crystal; case; method; integrated spin density summed over all C sites [electrons]; integrated spin density summed over all Cl sites [electrons]; integrated spin density summed over all Ga sites [electrons]; integrated spin density summed over all Si sites [electrons]
4H-silicon carbide; pair made of a chlorine atom occupying a carbon lattice site and a gallium atom occupying a silicon lattice site, 4H polytype, -1 charge state, spin-1/2, both on h sites (C and Si), roughly C1 symmetry; HSE06; 0.32; 0.02; 0.00; 0.66